DFT results

At the r2SCAN level, P_Si substitution at the Σ11 (113)[1-10] STGB in CaF2-type CoSi2 (1.07 solute atoms/nm²) shows a minimum P-Co internuclear distance of 2.16 Å, a minimum P-Si internuclear distance of 2.18 Å and an expansion normal to the boundary relative to the clean boundary of -0.01 Å.